First-principles data

Q: What does DFT (PBE) give for Pb substituting for Ti in Ti2HfCN2 [I4/mmm] (1 in 10)?
A: The electronic density of states near the Fermi level (within about 0.4 eV) is 0.366 states/eV per atom.

Task: estimate the DFT (PBE) result for YScTa2O8 [P2].
Answer: reciprocal of the direction-averaged inverse hole effective mass 2.937 m_0 and formation energy referenced to the P2/c phases of YTaO4 and ScTaO4 18.39 meV atom⁻¹

Task: estimate the DFT (PBE) result for the (100) surface of TiSi [Cmmm] (7.3 Å film).
Answer: workfunction 3.90 eV

Q: What does DFT (PBE) give for orthorhombic ordered Sn0.5Si0.5O2 (100) [Pmn2_1] (6.0 Å film)?
A: The E_vac − E_CBM is 6.21 eV.

Q: What does DFT (PBE) give for Na8SnGeO6 [P1] (remark: doubtful: it includes the strain energy of another functional's geometry)?
A: The formation energy per atom is -1.41 eV atom⁻¹.

Q: What does DFT (PBE) give for the P_S defect in rock-salt CdS (1 in 16) (remark: doubtful: it includes the strain energy of another functional's geometry)?
A: The ΔE_sub is 2.06 eV.

Q: What does DFT (PBE) give for orthorhombic Rh3Te2 (100) [Cmcm] (3.7 Å film)?
A: The electronic density of states near the Fermi level (within about 0.2 eV) is 0.790 states/eV per atom.

Q: What does LDA (VWN) give for L10 NiPd?
A: The electronic density of states near the Fermi level (within about 0.4 eV) is 1.552 states/eV per atom, the degree of spin polarisation around E_F is -51.80 % and the maximum local spin moment is 0.756 Bohr magnetons.

Task: estimate the DFT (PBEsol) result for tetragonal Zn2BiSbN4 [I-4m2].
Answer: ρ 8.822 g/cc, average nearest-neighbor distance ⟨d_NN⟩ 2.255 Å, lattice parameter along the a axis 4.577 Å, unit-cell edge length c 9.300 Å and mean bond length at the Zn site for 6-fold coordination 2.297 Å

Task: estimate the MS2 result for the Hf_Ti defect (site 1 of 2) in rhombohedral MnNiTi2O6 [R3] (1 in 8) (remark: not the ground state).
Answer: net spin magnetization integrated over the cell 28 Bohr magnetons and maximum local spin moment 4.379 Bohr magnetons

Q: What does DFT (PBE) give for rhombohedral NiSnSb2 [R3m]?
A: The Debye temperature from elastic constants is 126.3 K.

Task: estimate the rev-vdW-DF2 result for orthorhombic ordered W0.5Mo0.5S2 [Pmmn].
Answer: V/N 17.9 Å^3/atom